{"compound": "Sr2MgPt7P3", "space_group": "I-4m2", "method": "r2SCAN", "colour CIELAB (L*)": 78, "colour CIELAB (a*)": 1, "colour CIELAB (b*)": 7, "colour CIELAB (C*)": 7}
{"compound": "Ti6AlSb2", "space_group": "P-62m", "method": "r2SCAN", "colour CIELAB (L*)": 74, "colour CIELAB (a*)": 3, "colour CIELAB (b*)": -3, "colour CIELAB (C*)": 5}
{"compound": "LaRhN", "space_group": "P42/mmc", "method": "r2SCAN", "colour CIELAB (L*)": 78, "colour CIELAB (a*)": -3, "colour CIELAB (b*)": 15, "colour CIELAB (C*)": 15}
{"compound": "Hf6ZnIn2", "space_group": "P-62m", "method": "r2SCAN", "colour CIELAB (L*)": 79, "colour CIELAB (a*)": -4, "colour CIELAB (b*)": 12, "colour CIELAB (C*)": 12}